Calculated properties

- hexagonal Zr₆PtSb₂ (P6̄2m, #189), under biaxial strain of +2.4% in the (112̄0) plane: PBEsol density of states within about 0.2 eV of the Fermi energy 0.758 states/eV per atom, E_strain 15.16 meV atom⁻¹, avg. in-plane stress (+ = tension) 4.550 GPa